Q: What does HSEsol give for Cu4AgAl5 (space group #123) ([110] axis strained uniaxially by +2.4%) (remark: doubtful)?
A: The total energy per atom referenced to zero strain is 3.700 meV atom⁻¹.

Q: What does DFT (PBEsol) give for MnCoCu2Te4 (space group #111)?
A: The cell volume per atom is 22.9 Å³/atom.

Task: estimate the r2SCAN meta-GGA result for Co5Ni3Pt2 (space group Amm2).
Answer: cell volume per atom 11.8 Å³/atom

Q: What does r2SCAN+SOC give for CsCl-type PbTe (at p = 3 GPa)?
A: The theoretical band gap is 0.00 eV.
As measured, PbTe (phase not stated) at ambient pressure has a band gap of 0.29 eV (298 K, direct, at L, optical absorption).